Simulation summary

amorphous HfO2 loaded with 7.5 nm⁻² HBr, starting from the bare surface, recoil ejection of HfBr3 from the surface, HfBr3 kicked collectively along the outward normal, 2 Hf–Br + 1 Hf–O bonds to the surface, Hf depth 1.29 Å below the top atom, cell area 1.19 nm², 0 K by r²SCAN molecular dynamics (remark: not checked against measurements; may be off, as the trajectory didn't conserve energy well; a learned potential made the glass) -> outward kinetic energy left to the HfBr3(OH) once it has escaped (estimated after a recoil of 3.584 eV) 0.46 eV